{"compound": "polar orthorhombic HfO2 (space group 29) with cation-site Be at 3.12% and compensating O vacancies on 1.56% of the O sublattice", "system": "clamped to the polar phase's (001) plane at -2% biaxial strain, in its own lowest orientation, one quasi-random Hf31BeO63 cell", "method": "DFT-LDA", "remark": "not checked against measurements", "ΔE relative to the polar Pca2_1 film [meV per formula unit]": -20.2}